formula	system	method	remark	result
diamond (carbon)	point defect Fe_C, charge +1, spin 1/2, about D2d symmetry, nucleus: C with 4 C at 1.54 Å, 3.56 Å from the atom with the most spin, mean of 2 alike	HSE	-	isotropic ¹³C hyperfine coupling a 0.41 MHz; axial ¹³C hyperfine coupling b (A∥ = a + 2b) 0.55 MHz; net spin on the atom (in its Voronoi cell) 0.000 electrons
Q³ α-cristobalite SiO2(101) surface (4.9 SiOH nm⁻²)	band of the Sn-O stretch of OH bonded to Hf and Sn (one mode per cell) at the reacting site after the step Sn-O-H* + HfCl4 → Sn-O-HfCl3* + HCl (earlier: SnCl4 binds at O-H and loses Cl as HCl, then H2O replaces the grafted group's Cl with OH, releasing HCl (three times)), slab model with a cell area of 1.6 nm²	rev-vdW-DF2	such values missed their lab check in r2SCAN+rVV10; the product may have lower forms; less sure, as it couples to atoms that were held	harmonic wavenumber 487 cm-1